DFT results

DFT-r2SCAN predicts that cubic TiOsRuSi [F-43m] has a formation energy referenced to the Fm-3m phases of TiRu2Si and TiOs2Si of -4.088 meV per atom.

MS-PBEl gives cubic Ti2OsRu3Si2 [Pn-3m] a formation energy referenced to the Fm-3m phases of TiRu2Si and TiOs2Si of -0.992 meV per atom.